Simulation summary

crystal & symmetry & theory & result \\
\hline
SmYGeBr2 & #156 & r²SCAN+rVV10 shifted to the HSE06 gap & real part of the refractive index at 589 nm with the electric field perpendicular to c 1.98; refractive index at 589 nm for light polarized along c 3.19 \\
SiS2-type BeCl2 & - & r²SCAN+rVV10 & elastic constant C44 7.5 GPa; elastic constant C55 4.4 GPa; elastic constant C66 9.6 GPa \\
Li2NpCl6 & #136 & r2SCAN meta-GGA & in-plane (ab) hole effective mass 23 m₀; hole effective mass along the c axis 7.0 m₀ \\
BaAu6Sn4 & #174 & r2SCAN meta-GGA & hyperbolic bandwidth 0.00 eV; mean ε2 over 800–2500 nm (interband only, no Drude term) 65 \\
Y6GaTe3Se2 & C2/m & r²SCAN+rVV10 & reflectance at 450 nm 26 %; reflectance at 550 nm 29 %; reflectance at 633 nm 31 %; reflectance at 650 nm 33 % \\
Na6HfO5 & #107 & r2SCAN meta-GGA & EFG tensor eigenvalue V_zz for Hf 26.8 ×10²¹ V/m²; Hf quadrupolar asymmetry parameter η_Q 0.00; size of the Hf NMR quadrupolar coupling C_Q 2180 MHz; frequency of the uppermost Hf NQR line 467 MHz \\
SrNiIr2Ga4 & #166 & r2SCAN meta-GGA & average QTAIM charge of Sr 1.36 e; average QTAIM charge of Ni -0.04 e; average QTAIM charge of Ir -1.37 e; average QTAIM charge of Ga 0.35 e \\
Mg2Rh2IrZn5 & #127 & r2SCAN meta-GGA & volume-specific absorption cross-section σ_abs/V of a small sphere in H₂O (400–700 nm) 16 μm²/μm³; volume-specific absorption cross-section σ_abs/V of a small sphere in H₂O (700–1350 nm) 8.1 μm²/μm³ \\
Tl2NiIrO6 & #12 & r²SCAN+U & E_form -0.9 eV atom⁻¹ \\
Sr2NpPuO6 & #14 & r²SCAN shifted to the HSE06 gap & zero-frequency electronic refractive index 2.09; electronic part of the relative permittivity (ε_el) 4.38; optical constant n at 589 nm 2.25; double refraction at long wavelengths 0.062; optical birefringence at 589 nm 0.101; photon energy at which the direct absorption coefficient reaches 1 μm⁻¹ 2.55 eV \\
BaMg4Ag2 & #136 & r2SCAN meta-GGA & unscreened Drude plasma energy 4.48 eV; minimum unscreened ħω_p over polarizations 4.15 eV; lowest plasmon frequency 9.04 eV; plasmonic FOM (−Re ε/Im ε) at 633 nm 0.68; solar absorptivity of the opaque material 27 %; visible light transmission (VLT) through a 10 nm film 24 % \\
Na3Ca2AmO6 & #12 & r2SCAN meta-GGA & americium 6d occupation number per atom 1.6; occupied Am 6d band center relative to the valence band maximum -3.08 eV; americium 5f occupation number per atom 5.8; occupied Am 5f band center relative to the valence band maximum -1.16 eV; oxygen 2p occupation number per atom 5.0; occupied O 2p band center relative to the valence band maximum -2.13 eV \\
RbCaScCl6 & #163 & r²SCAN+rVV10 shifted to the HSE06 gap & zero-frequency electronic refractive index 1.64; electronic part of the relative permittivity (ε_el) 2.68; optical constant n at 589 nm 1.66; double refraction at long wavelengths 0.011; optical birefringence at 589 nm 0.012; reciprocal dispersive power 38 \\
MnC5O5I & #63 & r²SCAN+U+rVV10 shifted to the HSE06 gap & n_a(589 nm) 1.93; b-axis refractive index at 589 nm 1.97; refractive index at 589 nm for light polarized along c 1.87 \\
Rb2AgScI6 & #225 & r²SCAN+rVV10 & E_form -1.3 eV atom⁻¹ \\
K4PbO4 & #2 & r2SCAN meta-GGA & elastic constant C24 1.0 GPa; elastic constant C25 4.9 GPa; elastic constant C26 0.4 GPa; elastic constant C34 -5.2 GPa; elastic constant C35 4.2 GPa; elastic constant C36 0.8 GPa \\
Na2TlAg3Cl6 & #12 & r²SCAN+rVV10 & average volume of sodium atoms by Bader partitioning 9.4 Å3; average volume of thallium atoms by Bader partitioning 27.7 Å3; average volume of silver atoms by Bader partitioning 19.7 Å3; average volume of chlorine atoms by Bader partitioning 28.2 Å3 \\
Y2Fe17C3 & #166 & r2SCAN meta-GGA & bulk modulus 154 GPa \\
Cu3CoF8 & #1 & r²SCAN+U & electron band mass 7.80 m₀ \\
La2FePdO6 & #12 & HSE06 hybrid DFT & calculated VBM–CBM gap 1.6 eV \\
CrNi4Cu & #123 & r2SCAN meta-GGA & EFG tensor eigenvalue V_zz for Cr -1.50 ×10²¹ V/m²; Cr quadrupolar asymmetry parameter η_Q 0.00; size of the Cr NMR quadrupolar coupling C_Q 5.45 MHz; frequency of the uppermost Cr NQR line 2.73 MHz; EFG tensor eigenvalue V_zz for Cu -0.32 ×10²¹ V/m²; Cu quadrupolar asymmetry parameter η_Q 0.16 \\
KBr2Cl & Cm & r²SCAN+rVV10 & hull distance 49 meV/atom; E_coh 2.41 eV atom⁻¹; density ρ 3.07 g/cm3 \\
CrNpOS2 & C2/m & r2SCAN meta-GGA & EFG tensor eigenvalue V_zz for O 3.47 ×10²¹ V/m²; O quadrupolar asymmetry parameter η_Q 0.41; size of the O NMR quadrupolar coupling C_Q 2.15 MHz; frequency of the uppermost O NQR line 0.625 MHz \\
Ta4CoAl & P4/mcc & r2SCAN meta-GGA & Im ε_inter at ħω = 0.5 eV 57; Im ε_inter at ħω = 0.75 eV 42; Im ε_inter at ħω = 1 eV 39; Im ε_inter at ħω = 1.25 eV 36; Im ε_inter at ħω = 1.5 eV 29; Im ε_inter at ħω = 2 eV 26 \\
NH4In(C2O4)2·2H2O & #180 & r²SCAN+rVV10 & in-plane (ab) hole effective mass 13 m₀ \\
C24H38Br2NiO2P2 & #2 & r²SCAN+rVV10 & electron density-of-states effective mass 7.2 m₀; effective conduction band density of states (300 K) 4.8e+20 cm⁻³; gap to the next-higher conduction band 1.44 eV; density of states effective mass of holes 22 m₀; N_v at 300 K 2.5e+21 cm⁻³; energy separation between the two highest valence bands 0.13 eV \\
K9Y3Si12O32F2 & #2 & HSE06 hybrid DFT & calculated VBM–CBM gap 6.5 eV \\
Mg2Ga4Al & #139 & r2SCAN meta-GGA & volume-specific absorption cross-section σ_abs/V of a small sphere in H₂O (400–700 nm) 7.1 μm²/μm³; volume-specific absorption cross-section σ_abs/V of a small sphere in H₂O (700–1350 nm) 3.0 μm²/μm³ \\
CaCoN3 & #12 & r2SCAN meta-GGA & average volume of calcium atoms by Bader partitioning 13.3 Å3; average volume of cobalt atoms by Bader partitioning 14.6 Å3; average volume of nitrogen atoms by Bader partitioning 15.2 Å3 \\
Pb2Bi2Te5 & P-3m1 & r²SCAN+rVV10 & Im ε_inter at ħω = 0.5 eV 26; Im ε_inter at ħω = 0.75 eV 22; Im ε_inter at ħω = 1 eV 22; Im ε_inter at ħω = 1.25 eV 24; Im ε_inter at ħω = 1.5 eV 22; Im ε_inter at ħω = 2 eV 35 \\
Sr2Au3Al4Ge & #115 & r2SCAN meta-GGA & size of the Ge NMR quadrupolar coupling C_Q 55.4 MHz; frequency of the uppermost Ge NQR line 9.23 MHz \\
Rb3Ag2CaCl9 & #164 & r²SCAN+rVV10 & Im ε_inter at ħω = 3 eV 0.00; Im ε_inter at ħω = 5 eV 0.04 \\